We ran r²SCAN+rVV10, against HSE06's band edges on Ta on the Cu site in Cu<sub>2</sub>CdGeTe<sub>3</sub>Se (No. 8) and found that its defect-related photoluminescence (PL) peak energy is 0.34 eV and its classical energy barrier to non-radiative capture at the defect is 0.44 eV.